Calculated properties

* YNb4Fe8 (No. 191): r2SCAN meta-GGA mass density 7.85 g/cc, E_hull (compound itself excluded from the hull) 16 meV per atom, atomisation energy per atom 5.18 eV per atom, Fermi-level density of states 0.67 per eV per atom
* RbAg2PS4 (No. 121): r²SCAN+rVV10 mass density 4.20 g/cc, E_hull (compound itself excluded from the hull) -15 meV per atom, atomisation energy per atom 3.47 eV per atom
* CaAlBO4 (No. 82): r2SCAN meta-GGA mass density 2.89 g/cc, atomisation energy per atom 6.41 eV per atom
* MgFe2AsN (No. 63): r2SCAN meta-GGA mass density 5.65 g/cc, atomisation energy per atom 4.04 eV per atom, Fermi-level density of states 0.082 per eV per atom